| formula | functional | remark | result |
|---|---|---|---|
| deprotonation of [Mn(H2O)6]²⁺ in water to give [Mn(OH)(H2O)5]⁺ and H⁺ | ωB97M-V/C-PCM//B3LYP-D4 with no outer waters and a literature proton hydration energy | the same calculation in ωB97M-V/SMD missed its lab check | pKa at 25 °C 6.8 |
| formation of RhH2(CH2CHCH2)(CO)2 from Rh(CH2CHCH2)(CO)2 and H2 by gas-phase oxidative addition | ωB97X-D3(BJ) | a species has a lower, rearranged form | H-H distance (broken bond, in the product) 1.92 Å; H-H Mayer bond order (broken bond, in the product) 0.05; Rh-H distance (new bond in the product) 1.57 Å; Hirshfeld charge on the Rh in the product 0.24 e |